V15Al (space group Pm-3m), neutral vanadium vacancy defect (site 3 of 4), 32-atom supercell by rMS-RPBEl => N(E) within ~0.4 eV of EF 1.370 states/eV per atom
TaIrSi (space group Pnma), vanadium-for-tantalum substitution, 1 out of 8 by DFT (LDA) => N(E) within ~0.4 eV of EF 0.391 states/eV per atom
CoNb3S6 (space group P6322), Sn substituting for Nb (site 1 of 2), 1 in 12 by r2SCAN+SOC (remark: doubtful: a missing or small moment may come from starting with too little spin, or none) => N(E) within ~0.4 eV of EF 0.463 states/eV per atom
Mg4Ag3In (space group P4/mmm), neutral In vacancy, 64-atom cell by r2SCAN+SOC => N(E) within ~0.4 eV of EF 0.257 states/eV per atom